Compound & Symmetry & Theory & Result \\
\hline
CaLa7 & Fm-3m & r2SCAN & mean Bader charge (Ca) 1.05 e; mean Bader charge (La) -0.15 e \\
Pd17Se15 & Pm-3m & r2SCAN & colour CIELAB (L*) 74; colour CIELAB (a*) -2; colour CIELAB (b*) 4; colour CIELAB (C*) 4 \\
Zr2Ti3Rh & R-3m & r2SCAN & interband ε2 (0.5 eV) 82; interband ε2 (0.75 eV) 62; interband ε2 (1 eV) 41; interband ε2 (1.25 eV) 34; interband ε2 (1.5 eV) 33; interband ε2 (2 eV) 27 \\
H-lanthanum borate & - & r2SCAN & distance to the next valence band 0.37 eV \\
Ba6Au5 & Immm & r2SCAN & mean Bader basin volume (Ba) 30.3 Å³; mean Bader basin volume (Au) 39.7 Å³ \\
Tl2Ag2PdO6 & C2/m & r2SCAN & electron density of states mass 0.53 m_e; effective density of conduction states at 300 K 9.6e+18 per cm³; distance to the next conduction band 1.35 eV; hole mass 2.3 m_e; hole density of states mass 3.7 m_e; effective density of valence states at 300 K 1.8e+20 per cm³ \\
lead(II) oxide (PbO) & P212121 & r2SCAN & mean Bader basin volume (Pb) 24.4 Å³; mean Bader basin volume (O) 15.2 Å³ \\
RuPdIn2 & P4/mmm & r2SCAN & interband ε2 (0.5 eV) 12; interband ε2 (0.75 eV) 11; interband ε2 (1 eV) 17; interband ε2 (1.25 eV) 24; interband ε2 (1.5 eV) 23; interband ε2 (2 eV) 12 \\